reactant complex of the gas-phase oxidative addition Ru(Me-amd)2(CO) + HI → RuH(Me-amd)2I(CO), singlet; Me-amd: N,N'-dimethylacetamidinate by r²SCAN-D4//ωB97X-D3(BJ) (remark: not checked against measurements) -> H_rel (298 K, separated reactants as zero) -49.4 kJ/mol
rock-salt MgO, B on the Mg site next to Ga on the Mg site, charge +1, spin 1/2, about Cs symmetry, nucleus: O with 1 Ga at 1.96 Å and 4 Mg at 1.99 to 2.12 Å, 2.76 Å from the atom with the most spin, mean of 2 alike by HSE06 (remark: this charge is never the stable one) -> isotropic hyperfine interaction with the oxygen-17 nucleus -46.5 MHz, ¹⁷O anisotropic hfi parameter (A∥ − a)/2 -4.56 MHz, ¹⁷O quadrupole coupling constant -3.78 MHz, η_EFG 0.66, Voronoi spin population of the atom 0.042 electrons, atomic s spin population ρs (PAW sphere) 0.005 electrons
added La atom in a-Nb2O5, charge +3, mean over cells' lowest sites by r2SCAN (remark: this method missed its lab check; a learned potential made the glass) -> d_min(La–X), X = any neighbouring atom 2.34 Å
3C-GaP, As on the Ga site, neutral by PBEsol (partly with r²SCAN force constants) + T-matrix (remark: not checked against measurements; from a small supercell, whose images affect the defect strongly; the force constants are rough) -> lowest-lying phonon scattering resonance frequency, phase-shift derived, sharp or broad 1.9 THz
reaction Ni(CH2CHCH2)(Cp)* → Ni(cyclo[CCHCHCHCH])(CH2CHCH2)* + H* on Ni/Si-terminated NiSi(111) precovered with 2.6 N(CH3)2 per nm², 1.16 nm² cell by r²SCAN+rVV10//rev-vdW-DF2 (remark: the same calculation in rev-vdW-DF2 missed its lab check on clean surfaces' barriers; the layer rearranges into a higher form than its reference, and a lower one may exist; the barrier may be too high, as the path starts above the reactants' lowest state) -> Ea from the adsorbed reactant 1.05 eV
baddeleyite-type HfO2, Ti on the Hf site next to interstitial O, charge -1, spin 1/2, about C1 symmetry, nucleus: O with 1 O at 2.03 Å and 3 Hf at 2.08 to 2.22 Å, 2.03 Å from the atom with the most spin by HSE06 (remark: this charge is never the stable one) -> p contribution to the site's PAW-sphere spin magnetisation 0.338 electrons
CH3CH(CH2)CH3-precovered (1.9 nm⁻²), Al-terminated RuAl(100) with adsorbed RuH2(PF3)4, 1.61 nm² cell by r²SCAN+rVV10//rev-vdW-DF2 (remark: the same calculation in rev-vdW-DF2 missed its lab check on clean surfaces; an adsorbed state may be short-lived) -> adsorbate binding energy (negative = attractive) -0.96 eV
In-Ga-O in the amorphous phase (In:Ga at. ratio 1:5), O atom (bonded to 1 In and 2 Ga; 2.21 Å from the defect) (the higher in coupling of 2 such) at an O vacancy (charge +2; the missing O was bonded to 3 Ga; nearest metals Ga at 1.8 Å, Ga at 1.9 Å, Ga at 3.3 Å, Ga at 3.5 Å and Ga at 3.6 Å) by r2SCAN (remark: such values missed their lab check; a learned potential made the glass; includes a lasting rearrangement of the glass) -> ¹⁷O C_Q 5.69 MHz, quadrupolar asymmetry 0.64
tantalum silicide (TaSi2) (space group P6_222), free-standing 0.87 nm diameter [0001] nanowire, 27 atoms per repeat, as Ta9Si18 by r2SCAN -> fractional coordination loss 1 − ⟨Z⟩/Z_bulk of the ideal cut (neighbors within 3.13 Å) 30 %, share of atoms with fewer nearest neighbours than in the bulk (ideal cut) 81 %
amorphous InGaZnO4, reaction Zn-O + CH3OH → Zn-OCH3 + H-O of one molecule with one Zn-O bond, at one 2.01 Å bond picked as typical, with the attacked Zn bonded to 4 O, and the leaving O to 2 Zn and 2 In at angles of 107°, 118° and 127° to the bond by PBE0-D3(BJ) on r²SCAN+rVV10 geometries (remark: a learned potential made the glass; the molecule falls apart with no barrier) -> theoretical zone-centre energy gap of the cell at the product geometry 3.46 eV
polar orthorhombic HfO2 (space group 29) with cation-site Gd at 12.5% and compensating O vacancies on 3.12% of the O sublattice, (001) film at +2% biaxial strain, one quasi-random Hf28Gd4O62 cell, lowest unconstrained path found for polarization reversal in 32 formula units by HSE06 on r²SCAN+rVV10 geometries (remark: not checked against measurements) -> energy barrier to polarisation reversal, ΔEb 34.8 meV per formula unit
reaction chd* → cyclo[CH2CHCHCHCHCH]* + H* on Ru(0001) precovered with 1.3 PhEt per nm², 1.59 nm² cell, PhEt: ethylbenzene, chd: 1,3-cyclohexadiene by r²SCAN+rVV10//rev-vdW-DF2 (remark: the same calculation in rev-vdW-DF2 missed its lab check on clean surfaces' barriers; the top lies below the separated reactants or products) -> Ea from the adsorbed reactant -0.01 eV
SiC (space group P6_3mc), Ge on Si's site at the Si core of the basal 90° Shockley partial, 4H polytype, Burgers vector 1/3⟨1-100⟩, line along ⟨11-20⟩, glide plane (0001), core structure: glide set, with the double-period reconstruction, one defect per 12.3 Å of line by r2SCAN -> nearest-neighbor distance of Ge at the dislocation core, charge state 0 1.94 Å, Löwdin Q(Ge), core site, charge state 0 0.57 e, lowest-energy site to core center distance (q = 0) 2.4 Å, percentage excess in Voronoi volume, in the pristine core, at its preferred site in charge state 0 14.5 %
an O vacancy with added 2 F near the interface of SiO2 on GaN(1-100), 0.7 Å into the amorphous SiO2 from interface 1 by HSE06 (remark: one site in one model; not checked against measurements) -> binding energy against dissociation into 2 free F atoms (positive = bound), with charge +1 conserved 9.07 eV, binding energy against dissociation into 2 free F atoms (positive = bound), with charge 0 conserved 9.26 eV, Eb relative to 2 isolated F atoms (Eb > 0 if bound), EF at the valence band maximum of GaN 8.75 eV, Eb(2 F), free-atom reference, positive if bound, EF = E_VBM + Eg/2 of GaN 9.26 eV, energy gained on binding 2 isolated fluorine atoms, Fermi level at the CBM of GaN 9.26 eV
gaseous SnEt2, name: diethyltin by binary-encounter-Bethe (BEB) theory on Hartree-Fock orbitals with an ωB97M-V threshold (remark: this method missed its lab check) -> maximum of the total ionization cross section σ_ion(E) for electron collisions 16.0 Å²
tantalum phosphide (TaP) (space group I4_1md), free-standing 1.2 nm diameter [100] nanowire, 24 atoms per repeat, as Ta12P12, in a competing spin state with moments of up to 0.16 μB that sum to 0.17 μB by PBEsol on rescaled r²SCAN geometries (remark: not checked against measurements; functionals differ widely on its moments; another spin state competes) -> ballistic Landauer conductance normalised to wire cross-sectional area (axial current, 300 K) 0.430 ×10¹⁵ S/m²